Crystal & Space group & System & Functional & Remark & Result \\
\hline
cubic Cs2NaAlF6 & Fm-3m & +2% biaxial strain in the (001) plane, other dimensions held & HSE06+BSE & - & binding energy of the first direct exciton 1.383 eV; refractive index n at 589 nm with electron-hole interaction 1.542 \\
fluorite-type SrCl$_2$ & Fm$\bar{3}$m & under biaxial strain of +2.4% in the (111) plane, other dimensions fixed & G0W0+BSE & doubtful: the reference from which the result counts may be unsound & binding energy of the first direct exciton 0.683 eV \\
BaFr$_2$Cl$_4$ & I4/mmm & - & HSE06+BSE & - & binding energy of the first direct exciton 0.956 eV; E$_X$ (lowest bright state) 4.669 eV; refractive index n at 589 nm with electron-hole interaction 1.722 \\
PbCl$_4$ & I$\bar{4}$2m & P = 1.5 GPa & HSE06+BSE & - & binding energy of the first direct exciton 1.204 eV; E$_X$ (lowest bright state) 2.051 eV \\